r2SCAN run on elpasolite Cs2KAlF6 finished: static ε_r = 6.3
PBEsol run on magnesium hexafluorozirconate [Fm-3m, cubic] finished: static ε_r = 5.6
r2SCAN run on lithium hexafluorostannate [P-31m, trigonal] finished: static ε_r = 6.6
r2SCAN+rVV10 run on KMgAs [P6_3/mmc, hexagonal] finished: static ε_r = 10.8
HSE06 run on CuBe2GaTe4 [I-42m, tetragonal] finished: static ε_r = 9.6